Crystal & System & Method & Remark & Solution energy (taking up β-Ga2O3 and NH3 and giving off wurtzite ZnO and H2O) [eV per Ga] \\
\hline
freestanding ZnO thin film with (0001) orientation and 7 cation layers derived from the wurtzite structure (P63mc) & 2×2 cell, with 2 × (OH⁻ added on the positive face and H⁺ added on the negative face), doped with 1 Ga for Zn and 1 N for O per 36 Å² cell, dopants in the outermost cation layer at the polarization's negative face & r²SCAN+rVV10 & not checked against measurements & 0.247 \\